DFT results

- YSe2F in Cmcm: r²SCAN+rVV10 heat of formation -2.2 eV per atom